barium indium oxide Ba2In2O5 (C2/m, monoclinic) by PBEsol -> formation energy -2.07 eV/atom
Ba4Mg5Y intermetallic (P4/mmm, tetragonal) by HSE06 (remark: doubtful: it includes the strain energy of another functional's geometry) -> formation energy -0.06 eV/atom
strontium palladium silicide SrPd4Si4 (I4/m, tetragonal) by PET-OMat-S (machine-learned potential) -> formation energy -0.66 eV/atom
Al4Se3STe2 (Cm) by MS0 -> formation energy -0.88 eV/atom
TiMnCoGe (F-43m) by PBEsol -> formation energy -0.50 eV/atom
Li3TaNb2Co3Al3 (Cc, monoclinic) by PBEsol -> formation energy -0.19 eV/atom
zirconium vanadium germanide ZrV2Ge2 (P4/mbm, tetragonal) by PET-OMat-S (machine-learned potential) -> formation energy -0.36 eV/atom
tantalum tungsten selenide TaW3Se8 (Pmm2, orthorhombic) by r2SCAN+D3(BJ) -> formation energy -0.68 eV/atom
Nb2WSi6 (C222) by mBEEF -> formation energy -0.37 eV/atom
Ca4FeO5 (I4/m) by PBEsol -> formation energy -2.55 eV/atom
Hf4Ta4Mn3Ru5 intermetallic (P-43m, cubic) by HSE06 (remark: doubtful: it includes the strain energy of another functional's geometry) -> formation energy -0.35 eV/atom
PdPtAuZn intermetallic (I4/mmm, tetragonal) by vdW-DF2 (remark: doubtful: it includes the strain energy of another functional's geometry) -> formation energy -0.27 eV/atom
YAu4Zn3 intermetallic (R-3m, rhombohedral) by HSE06 (remark: doubtful: it includes the strain energy of another functional's geometry) -> formation energy -0.44 eV/atom
Ti10B3C3Si4 (P2/m, monoclinic) by vdW-DF-cx (remark: doubtful: it includes the strain energy of another functional's geometry) -> formation energy -0.72 eV/atom
cobalt manganese sulfide CoMnS3 (P21/m, monoclinic) by PET-OMat-S (machine-learned potential) -> formation energy -0.51 eV/atom
magnesium indium gallium oxide MgIn4GaO8 (R3m, rhombohedral) by r2SCAN -> formation energy -1.94 eV/atom